{"formula": "interstitial B in the coincidence interface of θ-CuAl2(001), terminated by Al, with WC-type TaN(0001), terminated by Ta", "case": "one solute atom per 1.08 nm², matched at 3:15 surface cells, rotated by 15°, TaN strained by 0.1% and -3.7%", "xc": "DFT (r2SCAN)", "remark": "not checked against measurements; an idealized interface, with no sites tried inside the TaN; the fracture surfaces are metastable; may depend strongly on the coverage; the host has moments that may be an artifact; the conductor would break within itself first", "free-surface segregation energy from an interstitial site in bulk CuAl2 (negative if bound), solute on the TaN fracture surface [eV]": -0.96}